When BaGe (Cmcm) (-2% uniaxial strain along [001]) is calculated with DFT-PBE (remark: doubtful), the Fermi velocity averaged over the Fermi surface is 2.942 10⁵ m/s. We ran SCAN on FeCo (Pm-3m) (on the lattice of FePd) and found that its Fermi velocity averaged over the Fermi surface is 8.257 10⁵ m/s and its highest spin magnetic moment among all atomic sites is 3.162 μB. Experimentally, unstrained FeCo (Pm-3m) has an ordered moment of 2.9 μB (for Fe, ordered alloy, neutron diffraction and magnetometer). When Cu₂NiZn (P4/mmm) ([001] axis strained by +3%, remaining dimensions unchanged) is calculated with DFT-PBEsol (remark: doubtful), the Fermi velocity averaged over the Fermi surface is 5.954 10⁵ m/s. When ordered Hf₀.₅Ti₀.₅N (P6̄m2) (in the unit cell of HfZrN₂) is calculated with optB88-vdW (remark: doubtful), the Fermi velocity averaged over the Fermi surface is 3.467 10⁵ m/s.